Computed values

LiTaTeO6 [R3]; r²SCAN, from the elastic constants; polycrystalline longitudinal sound velocity 6.33 km s⁻¹; vt (polycrystal) 4.03 km s⁻¹; Debye characteristic temperature from elastic data 576 K
Co2RuAl [Fm-3m], (111) surface; r²SCAN; workfunction 4.46 eV
NbVCo [Cmcm], wavelength: 555, thickness: 200; r²SCAN; lowest of the three principal plasma energies 1.91 eV; middle principal plasma frequency normalised by the highest 0.88; optical reflectivity at a wavelength of 555 nm 60 %; −ε′/ε″ (555 nm) 0.00; L* colour parameter 81.9; a* 1
AgCuZnSnTe4 [I-4]; r²SCAN; mean atomic volume 30.3 Å3/atom
BaRh5As3 [Cmcm]; r²SCAN; magnetic moment per atom 0.00 μB/atom
stannite Cu2BeSnS4; r²SCAN+rVV10; κL along a at 300 K (BTE, r2SCAN) 8.04 W/m·K; lattice thermal conductivity along the b axis at 300 K (BTE, r2SCAN) 8.04 W/m·K; lattice thermal conductivity κL in the c direction at 300 K from the phonon BTE with the r2SCAN functional 7.41 W/m·K; MFP below which phonons contribute 50% of κ_lat at 300 K (r²SCAN, BTE) 149.6 nm; isotopically pure average lattice thermal conductivity at 300 K (r2SCAN, BTE) 7.94 W/m·K; four-phonon scattering rate of heat-carrying phonons normalized to their total rate at 300 K (Boltzmann equation, r2SCAN functional) 12.1 %
Ca5VO6 [C2/m]; r²SCAN; mean atomic volume 13.0 Å3/atom
ZrSnO4 [P2/c]; HSE06; calculated lowest direct bandgap 5.47 eV; calculated energy gap including spin-orbit interaction 5.30 eV
NbNiSi [Pnma]; r²SCAN; min. plasma freq. over all directions 2.18 eV; largest principal value of the plasma frequency tensor 2.93 eV; a-axis plasma frequency 2.93 eV; ωp,b 2.18 eV; c-axis plasma frequency 2.65 eV; rms group velocity of electrons at the Fermi energy 2.34 10⁵ m/s
HfZrO4 [P2_1]; r²SCAN (remark: without LO-TO splitting); highest-frequency Γ mode without LO–TO splitting 733 cm^-1
Cu2BeGeTe4 [I-42m]; HSE06; calculated lowest direct bandgap 0.33 eV
(0001)-oriented Zr2AsTe2 surface [R-3m]; r²SCAN+D4; workfunction 5.02 eV